Computed values

luzonite-type In₀.₂₅Ga₀.₇₅P, Vac_Ga, Δμ at the growth limit of lowest defect ΔHf
functional: r2SCAN with HSE06 band edges
remark: further charges may be stable
E_f(q = +3, EF = E_VBM): 1.68 eV
E_f(q = +2, EF = E_VBM): 2.04 eV
E_f(q = +1, EF = E_VBM): 2.04 eV
E_f(q = 0, EF = E_VBM): 3.11 eV
E_f(q = -1, EF = E_VBM): 4.11 eV
E_f(q = -2, EF = E_VBM): 5.04 eV

Li2MgSi in P-43m, Al on Mg's site, site 3c at 0 0.5 0.5, in the growth that favours it most
functional: r2SCAN with HSE06 band edges
E_f(q = +1, EF = E_VBM): 0.07 eV
E_f(q = 0, EF = E_VBM): 0.55 eV
E_f(q = -1, EF = E_VBM): 1.32 eV

Cu₃PSe₄ in Pmn2₁, N_Se, position 2a, x/a = 0, y/b = 0.15, z/c = 0.62
functional: r2SCAN with HSE06 band edges
trap level Et − Ev (-/0): 0.04 eV
trap depth Ec − Et (-/0): 1.02 eV

WCo3 in Pmmn, (001) surface, ending in 2 Co over Co
functional: r2SCAN
work function φ: 4.81 eV

γ-Ca₃P₂O₈, Li_Ca, crystallographic site 6c, frac. coords. [0, 0, 0.2]
functional: r2SCAN with HSE06 band edges
remark: further charges may be stable
ZPL of the conduction-band-to-defect transition (initial charge state 0): 6.17 eV
lattice relaxation energy for electron capture by the 0 charge state: 1.84 eV
average phonon energy for electron capture in charge state 0: 71 meV
classical electron capture barrier ΔEb (initial charge 0): 2.56 eV
peak emission energy Eem for electron capture at charge 0 (if radiative): 4.34 eV
300 K emission peak width (FWHM) for capture of a CBM electron by the 0 charge state: 0.91 eV

GaN, (O_N–Vac_Ga) defect complex
functional: r2SCAN
complex binding energy for O_N⁺ + Vac_Ga⁰ → (O_N-Vac_Ga)⁺ (energy cost of separating the pair): 0.95 eV
complex binding energy for O_N⁺ + Vac_Ga⁻ → (O_N-Vac_Ga)⁰ (energy cost of separating the pair): 1.70 eV
complex binding energy for O_N⁺ + Vac_Ga²⁻ → (O_N-Vac_Ga)⁻ (energy cost of separating the pair): 2.07 eV
complex binding energy for O_N⁺ + Vac_Ga³⁻ → (O_N-Vac_Ga)²⁻ (energy cost of separating the pair): 2.46 eV

Zr2Cu in I4/mmm, dilute Sn solute
functional: r2SCAN
remark: it replaces Cu; with a chemical potential of -0.38 eV for the replaced atom
solution energy E_sol (elemental solute reference): -0.63 eV

α-Al2O3 in R-3c, Y on Al's site next to a vacancy of Al
functional: r2SCAN
remark: Y_Al–v_Al can rearrange into a lower defect
trap level Et − Ev (-/0): 0.64 eV
trap level Et − Ev (3-/-): 1.18 eV